Simulation summary

Ba₂Sr₂GeTe₂ in No. 43
functional: r2SCAN+rVV10
mean atomic volume: 36.7 Å3/atom

Mn3Ta7O20 in Cmmm, neutral O vacancy
functional: r2SCAN
M_tot(with vacancy) − M_tot(pristine): 1.86 Bohr magnetons

Zr7PtB8N2 in P-6m2
functional: r2SCAN
magnetic moment per atom: 0.00 μB per atom

NaMo₃Se₃ in No. 176, (213̄0) facet
functional: r2SCAN+rVV10
surface energy: 0.37 J/m^2

MoSi2-type Hf₂Cu in No. 139
functional: r2SCAN
magnetic moment per atom: 0.00 μB per atom

Ac₂O₃ in No. 137
functional: HSE06
magnetic moment per atom: 0.00 μB per atom

Fe₃O₂(BO₃) in No. 10
functional: r2SCAN+U
OH adsorption free energy: -0.25 eV
η_OER: 1.14 V
free energy change from *OH to *O: 2.37 eV
absolute deviation of ΔG_O − ΔG_OH from 1.6 eV: 0.77 eV

PbPr₃Mn₄O₁₂ in No. 6
functional: r2SCAN
remark: 4f moments left out
maximum on-site magnetic moment: 3.22 Bohr magnetons
magnetization: 0.75 T
magnitude of the spin polarization at the Fermi level: 100 %
min(E_non-FM) − EFM: 75 meV per magnetic atom

Li₄Hg₂Al₂SiS₉ in No. 5, S-site P
functional: the study of a defect (r2SCAN, against HSE06's band edges)
formation energy of the defect with the Fermi level at mid-gap, under growth conditions that favour it: 0.89 eV

FeCo₄Pt₄ in No. 12
functional: r2SCAN
modulus of elasticity in shear: 85 GPa
elastic modulus (E): 225 GPa

TiAlSi in P4/nmm
functional: r2SCAN
mean atomic volume: 16.0 Å3/atom

LiGaS₂ in No. 115
functional: r2SCAN+rVV10
modulus of elasticity in shear: 24 GPa
elastic modulus (E): 64 GPa